DFT results

rev-vdW-DF2 run on PbCdBr4 (space group P2/m, No. 10), nanosheet, 2L finished: theoretical minimum direct band gap = 3.007 eV
HSE06@PBE run on wurtzite AlN (space group P63mc, No. 186), neutral N interstitial, -0.5% biaxial strain in the (0001) plane, 36-atom supercell finished: theoretical max. energy gap near EF = 1.888 eV, theoretical HOMO-LUMO energy gap ΔEHL = 1.765 eV, total magnetization of the cell = 1 μ_B, largest atomic spin magnetic moment = 0.221 μ_B [measured: undoped AlN (2H, P63mc): band gap 6.2 eV (300 K)]
DFT (PBEsol) run on B2 TiRu, (110)-oriented surface, thickness t = 10.9 Å finished: work function = 4.58 eV
r2SCAN+D3(BJ) run on orthorhombic SiP2 (space group Pbam, No. 55), nanosheet, 2L finished: conduction band minimum below the vacuum level = 4.20 eV
DFT (PBE) run on Ga2AlAs3 (space group Cm, No. 8), S atom occupying an As lattice site (site 5 of 6), doped with 8.33% sulfur finished: theoretical max. energy gap near EF = 0.455 eV, theoretical HOMO-LUMO energy gap ΔEHL = 0.000 eV
DFT (PBE) run on HgS (space group P3221, No. 154), Sb atom occupying a S lattice site, substitution level 1/12 (remark: doubtful) finished: theoretical max. energy gap near EF = 0.746 eV, theoretical HOMO-LUMO energy gap ΔEHL = 0.255 eV [measured: undoped HgS (cinnabar (alpha), P3121): band gap 2.1 eV (direct)]
DFT (PBE) run on SnC (space group Fm-3m, No. 225), (001)-oriented surface, thickness t = 11.9 Å (remark: doubtful: it includes the strain energy of another functional's geometry) finished: surface energy per unit area = 0.52 J m⁻²
PBE+D3(BJ) run on ordered Cd0.5Zn0.5Se0.5Te0.5 (space group P3m1, No. 156), (11-20)-oriented surface, thickness t = 6.5 Å finished: ionisation energy = 5.41 eV
DFT (PBEsol) run on NiAl (space group C2/m, No. 12), (100)-oriented surface, thickness t = 21.4 Å finished: surface energy per unit area = 2.13 J m⁻²
DFT-LDA run on GaSe, neutral vacant Se site in a sheet, 36-atom simulation cell, biaxially strained in-plane by -0.8% finished: ionisation energy = 5.61 eV
DFT (PBE) run on Ag3PdZn4 (space group R-3m, No. 166) finished: mean atomic volume = 15.9 Å^3/atom
DFT (PBEsol) run on fluorite-type CoSi2 (space group Fm-3m), (110) surface, 11.3 Å film finished: work function = 4.95 eV [measured: CoSi2 (Fm-3m): work function 4.4 eV (approximate mid-value of reported values)]